ZrSi5C3Ge3 in Pm (at 8 GPa) was studied in SCAN, where its D(E) averaged from about 0.4 eV below to about 0.4 eV above EF equals 0.258 states/eV per atom.